Q: What does HSE06 give for RbH2SI (space group Pmma)?
A: The E_form is -0.8 eV/atom.

Task: estimate the LDA result for ordered KNaS0.5Se0.5 (space group P4mm).
Answer: E_form -1.2 eV/atom

Task: estimate the LDA result for ScHfN2 (space group P4/mmm) (remark: doubtful: it includes the strain energy of another functional's geometry).
Answer: E_form -2.3 eV/atom

Task: estimate the r2SCAN result for Ga2AlP2Sb (space group I-4m2).
Answer: E_form -0.4 eV/atom

Task: estimate the HSE06 result for KLi2Bi (space group Pmmn).
Answer: E_form -0.6 eV/atom

Q: What does r2SCAN give for Ti3NiRh2 (space group P4/mmm)?
A: The E_form is -0.6 eV/atom.

Q: What does PBEsol give for In5N2PAs2 (space group Imm2)?
A: The E_form is 0.0 eV/atom.

Q: What does r²SCAN+D3(BJ) give for Pt3SSe3Te2 (space group P3m1)?
A: The E_form is -0.4 eV/atom.

Task: estimate the PET-OMAD-S (machine-learned potential) result for BaMgSi3 (space group I-4m2) (remark: doubtful: it relaxed to a cell whose proportions differ from the given one's by over 8%).
Answer: E_form -0.2 eV/atom

Q: What does PBEsol give for SnPbC3Si3 (space group Pm)?
A: The E_form is 0.6 eV/atom.

Task: estimate the HSE06 result for Ti3Sb (space group Pm-3m) (remark: doubtful: it includes the strain energy of another functional's geometry).
Answer: E_form -0.4 eV/atom

Task: estimate the HSE06 result for Ti2Si3C5 (space group I-4m2).
Answer: E_form -0.2 eV/atom

Task: estimate the r²SCAN+SOC result for Pt5AlSi (space group P4/mmm).
Answer: E_form -0.7 eV/atom

Q: What does PBEsol give for MgTi2Au3 (space group P4/mmm)?
A: The E_form is -0.5 eV/atom.

Task: estimate the r²SCAN+D3(BJ) result for Ru2Ti2CN (space group Pm).
Answer: E_form -0.6 eV/atom

Task: estimate the PET-MAD-S 1.6 (machine-learned potential) result for Na2SrBiF (space group P4/mmm).
Answer: E_form -1.8 eV/atom

Task: estimate the optB86b-vdW result for Pt2RhAl (space group P4/mmm).
Answer: E_form -0.6 eV/atom

Q: What does LDA give for NaAlPH (space group P63mc) (remark: doubtful: it includes the strain energy of another functional's geometry)?
A: The E_form is -0.5 eV/atom.

Q: What does RPA@r²SCAN give for Ta2WTi (space group Fm-3m)?
A: The E_form is 0.0 eV/atom.

Q: What does MACE-MPA-0 (machine-learned potential) give for ordered Mo1.5W0.5IrNi (space group Fmm2)?
A: The E_form is -0.1 eV/atom.

Task: estimate the AM05 result for ordered Hg0.5Zn0.5Te (space group R3m).
Answer: E_form -0.3 eV/atom

Task: estimate the PBEsol result for IrRh2Pt (space group I4/mmm).
Answer: E_form 0.0 eV/atom

Task: estimate the r²SCAN+D3(BJ) result for Cd5ZnO6 (space group P-4m2).
Answer: E_form -1.1 eV/atom

Q: What does r2SCAN give for Ca6Mg3AgAu2 (space group Cmmm)?
A: The E_form is -0.4 eV/atom.

Task: estimate the PET-OMat-S (machine-learned potential) result for Rb2VBr4I2 (space group C2/m).
Answer: E_form -1.3 eV/atom

Q: What does r2SCAN give for W3Zn2CdGe6 (space group Fmmm)?
A: The E_form is 0.5 eV/atom.

Task: estimate the r²SCAN+rVV10 result for PbHg3ZnS5 (space group R3m).
Answer: E_form -0.4 eV/atom

Q: What does PBEsol give for D022 MoNi3?
A: The E_form is -0.1 eV/atom.

Q: What does PBEsol+D4+SOC give for B4PAsSb2 (space group Pmm2)?
A: The E_form is 0.1 eV/atom.

Task: estimate the r2SCAN result for Sn5Ge2Si3 (space group Imm2).
Answer: E_form 0.1 eV/atom

Q: What does PBEsol give for Sb4AlP4As (space group I-4m2)?
A: The E_form is 0.2 eV/atom.

Q: What does r²SCAN+rVV10 give for MgAg2SiS4 (space group I-4)?
A: The E_form is -0.8 eV/atom.